Calculated properties

* the reaction Ir(C2H4)2(acac)* → Ir(CH3C(O)CC(CH3)O)(C2H4)2* + H* on Ir(111) precovered with 11.2 Al per nm², 1.61 nm² cell, acac: acetylacetonate: rev-vdW-DF2 (remark: this method missed its lab check on clean surfaces' barriers; the surface itself rearranges; an adsorbed state may be short-lived; the barrier may be too high, as the path starts above the reactants' lowest state; the search may have missed a lower arrangement of the layer) forward barrier Ea,fwd, referenced to the adsorbed reactant 1.87 eV